DFT results

1. Ti5Al4Si (P4/m): r2SCAN volume 16 Å³/atom
2. Li2CuAlP2(112) surface (P-4m2): r2SCAN ionization energy 4.0 eV
3. CsAlTe2 (C2/c), zinc substituting for aluminum: r2SCAN+rVV10, against HSE06's band edges defect's acceptor level, above the valence-band top 0.77 eV, defect's deepest level, from the nearer band edge 0.77 eV
4. HfPbB (P-3m1): r2SCAN density 12.02 g/cm³, cohesive energy 5.63 eV/atom, states at Fermi level 0.506 per eV per atom
5. Ba2LuH3O2 (Cccm): r2SCAN calculated band gap 3.5 eV
6. ordered Ca2Sn0.5Ge0.5 (P21/m): r2SCAN density 3.25 g/cm³, energy above competing phases 7 meV/atom, cohesive energy 3.32 eV/atom
7. KTi4AsO2Te2 (P4/mmm): r2SCAN bulk modulus 69 GPa
8. Zn15PdTe15 (Pmm2): r2SCAN bulk modulus 50 GPa
9. LiCaH3 (P63/mmc): r2SCAN+rVV10 net magnetic moment 0.0 μB/atom
10. Re3B4 (P63/mmc), (0001) surface: r2SCAN surface energy 3.4 J/m2
11. ordered TiTa0.5Nb0.5C2 (I-4m2), isolated Cu impurity: r2SCAN heat of solution of Cu 3.05 eV, heat of solution of Cu at saturation 3.05 eV, change of volume by one atom of Cu 8.6 Å³, excess of the heat at saturation over that from the element 0.00 eV
12. ordered Na0.5Li0.5Pt2Al4 (R-3m): r2SCAN mean surface energy of the equilibrium shape 0.27 J/m², share of the equilibrium shape on its main form of face 85 %, flatness of the equilibrium shape 10.43, elongation of the equilibrium shape 1, sphericity of the equilibrium shape 0.43
13. Na4GaVN4 (C2): r2SCAN volume 13 Å³/atom
14. cubic rhodium monosilicide(210) surface (P213): r2SCAN surface energy 1.7 J/m2
15. Sc2Ge2O7 (scandium digermanate) (Fd-3m): r2SCAN net magnetic moment 0.0 μB/atom
16. MgTi2B6 (P6/mmm): r2SCAN formation energy -0.8 eV/atom